Calculated properties

HSE predicts that orthorhombic SrCaGeO$_{4}$ (Cmcm) has a calculated electronic band gap of 4.81 eV.
HISS predicts that the tetragonal CuBO$_{2}$(110) surface (I-42d) (t$_{film}$ = 9.1 Å) (remark: doubtful: it includes the strain energy of another functional's geometry) has a specific surface energy of 0.51 J m⁻².